First-principles data

Within r2SCAN on HSE06 geometries, Ti on the Hf site neighboring C on the O site in ordered Hf0.5Zr0.5O2 (space group #7) (polar orthorhombic phase, Hf and Zr in alternate (001) planes, charge +1, spin 1/2, on the O site with 2 Hf and 1 Zr at a mean 2.11 Å, about C1 symmetry, nucleus: C with 1 O at 1.38 Å, 1 Ti at 2.02 Å, 1 Hf at 2.29 Å and 2 Zr at 2.59 to 2.94 Å, part of the defect and with the most spin) (remark: this charge is never the stable one) is found to have an atomic spin population (Voronoi partitioning) of 0.597 electrons.
The vanadium interstitial neighboring Au on a lattice site in Si (silicon) (charge +2, spin 1, about C2v symmetry, nucleus: Au with 4 Si at 2.42 to 2.48 Å and 1 V at 2.75 Å, part of the defect, 2.75 Å from the atom with the most spin) was studied in PBEsol on HSE06 geometries, where its atomic spin population (Voronoi partitioning) equals -0.038 electrons.
Within r2SCAN on HSE06 geometries, Ga on Zr's site next to Ta on Zr's site in monoclinic ZrO2 (space group P21/c) (charge +1, spin 1/2, about C1 symmetry, nucleus: O with 3 Zr at 2.04 to 2.19 Å, 2.74 Å from the atom with the most spin) (remark: a lower, rearranged state exists) is found to have an atomic spin population (Voronoi partitioning) of 0.065 electrons.
Be on Si's site next to Sc on Si's site in 4H-SiC (space group P63mc) (4H polytype, charge 0, spin 1/2, on the quasi-cubic site of Si and the quasi-cubic site of Si, about C1 symmetry, nucleus: C with 1 C at 1.50 Å, 1 Be at 1.89 Å, 2 Si at 1.95 Å and 1 Sc at 2.40 Å, 1.5 Å from the atom with the most spin) was studied in r2SCAN on HSE06 geometries, where its atomic spin population (Voronoi partitioning) equals 0.227 electrons.